Calculated properties

Q: What does DFT (LDA) give for the fcc Ir (001) surface (Fm-3m) (9.6 Å slab) (remark: doubtful: it includes the strain energy of another functional's geometry)?
A: The E_surf is 3.88 J/m².

Task: estimate the PBEsol+D3(BJ) result for the (100) surface of In2AlP2Sb (Imm2) (10.5 Å film) (remark: doubtful: it includes the strain energy of another functional's geometry).
Answer: E_surf 0.87 J/m²

Q: What does DFT-PBEsol give for the Heusler AlNbNi2 (110) surface (4.2 Å slab)?
A: The E_surf is 2.15 J/m².

Q: What does DFT-PBEsol give for the CoNi2Pd2 (110) surface (I4mm) (5.6 Å slab)?
A: The E_surf is 2.22 J/m².